Computed values

| Compound | Symmetry | Method | States at the Fermi level [per eV per atom] |
|---|---|---|---|
| triclinic MnRhTiTe4 | P1 | r2SCAN | 0.36 |
| cubic ThPb3 | Pm-3m | r2SCAN | 0.76 |
| Mg2NiIr5B2 | P4/mbm | r2SCAN | 0.37 |
| hexagonal Y3Mg3PtGe2 | P-62m | r2SCAN | 0.29 |
| orthorhombic ErIrGe | Pnma | r2SCAN | 0.30 |
| Sr2AgAu3Al4 | P-4m2 | r2SCAN | 0.45 |
| orthorhombic NbCoNi2 | Amm2 | r2SCAN | 0.26 |
| tetragonal Ca8Bi5S | I-4 | r2SCAN+rVV10 | 0.45 |
| Ta2GaC MAX phase | P63/mmc | r2SCAN | 0.38 |
| orthorhombic Ta2Ru5P | Pbam | r2SCAN | 0.33 |
| hexagonal Zr2V3Fe | P63/mmc | r2SCAN | 0.81 |
| tetragonal BaMgPdSn2 | I-4m2 | r2SCAN | 0.39 |
| tetragonal MgPt6Ge | P4/mmm | r2SCAN | 0.64 |
| orthorhombic ordered Mg0.5Cd0.5 | Pmma | r2SCAN | 0.27 |
| tetragonal Ti2PtZn2 | I4/mmm | r2SCAN | 0.42 |
| hexagonal ScCu2In | P63/mmc | r2SCAN | 0.35 |
| FeCo2Ni9 | P4/mmm | r2SCAN | 0.84 |
| tetragonal CeCuSb2 | P4/nmm | r2SCAN | 0.48 |
| triclinic Cu3Ag17 | P1 | r2SCAN | 0.25 |
| rhombohedral Cs3CePa3Se8 | R-3m | r2SCAN+rVV10 | 0.51 |
| LiEuGdS3 | C2/m | r2SCAN | 0.22 |
| tetragonal Ba2FeReO6 | I4/mmm | r2SCAN+U | 0.28 |
| monoclinic AgZn2Ga8 | C2/m | r2SCAN | 0.27 |
| Y2Pt5Ga4 | Fmmm | r2SCAN | 0.39 |